{"formula": "GaFe4Sc", "sg": "F-43m, #216", "case": "W incorporated on the Sc sublattice, 1 in 4", "xc": "DFT-PBEsol", "substitution energy [eV]": 1.10}
{"formula": "1T-HfTe2", "sg": "P-3m1, #164", "case": "I incorporated on the Te sublattice, 1 in 18", "xc": "SCAN+rVV10", "substitution energy [eV]": -0.33}
{"formula": "ScY4Se7", "sg": "Cm, #8", "case": "S incorporated on the Se sublattice (site 5 of 7), 1 in 21", "xc": "r²SCAN+SOC", "remark": "doubtful: it includes the strain energy of another functional's geometry", "substitution energy [eV]": -0.37}
{"formula": "Zr2AgS4", "sg": "I41/amd", "case": "Hf substituting for Zr, 1 in 8", "xc": "AM05", "substitution energy [eV]": 0.08}
{"formula": "SnCo2Mn", "sg": "Fm-3m, #225", "case": "Mg incorporated on the Mn sublattice, 1 in 8", "xc": "DFT (r2SCAN)", "substitution energy [eV]": 0.98}
{"formula": "Ti5ZrC6", "sg": "P-3m1, #164", "case": "N incorporated on the C sublattice (site 1 of 3), 1 in 24", "xc": "DFT-PBEsol", "substitution energy [eV]": -2.45}
{"formula": "Ga8Te3S5", "sg": "P1", "case": "P substituting for S (site 4 of 5), 1 in 10", "xc": "r²SCAN+D3(BJ)", "substitution energy [eV]": 1.55}
{"formula": "AuCu4Sn3", "sg": "Pmm2", "case": "Pt substituting for Au, 1 in 4", "xc": "DFT-PBEsol", "substitution energy [eV]": 0.22}
{"formula": "RbAuI4O12", "sg": "C2", "case": "Mo substituting for I (site 1 of 2), 1 in 8", "xc": "DFT (r2SCAN)", "remark": "doubtful: it includes the strain energy of another functional's geometry", "substitution energy [eV]": -5.45}
{"formula": "Ge3Si", "sg": "P2_1/m, #11", "case": "As incorporated on the Ge sublattice (site 4 of 6), 1 in 24", "xc": "DFT (LDA)", "remark": "doubtful: it includes the strain energy of another functional's geometry", "substitution energy [eV]": 0.39}
{"formula": "Ga2CuPt4La", "sg": "R-3m, #166", "case": "Si incorporated on the Ga sublattice, 1 in 8", "xc": "optB88-vdW", "remark": "doubtful: it includes the strain energy of another functional's geometry", "substitution energy [eV]": 0.08}
{"formula": "delafossite CuInO2", "sg": "R-3m", "case": "Rh substituting for In, 1 in 7", "xc": "MACE-MPA-0 (machine-learned potential)", "substitution energy [eV]": 2.29}
{"formula": "KGa3", "sg": "F222", "case": "Sn substituting for Ga (4-fold site), 1 in 18", "xc": "DFT-PBEsol", "substitution energy [eV]": 0.55}
{"formula": "Sn2Rh2Sr", "sg": "Cmme, #67", "case": "Sb incorporated on the Sn sublattice (5-fold site), 1 in 12", "xc": "DFT (r2SCAN)", "substitution energy [eV]": -0.32}
{"formula": "Cd2RaSb2", "sg": "P-3m1, #164", "case": "Au incorporated on the Cd sublattice, 1 in 12", "xc": "hybrid DFT (HSE06)", "remark": "doubtful: it includes the strain energy of another functional's geometry", "substitution energy [eV]": 0.78}
{"formula": "Nb", "sg": "Im-3m", "case": "Pd substituting for Nb, 1 in 32", "xc": "DFT (LDA)", "remark": "doubtful: it includes the strain energy of another functional's geometry", "substitution energy [eV]": -0.75}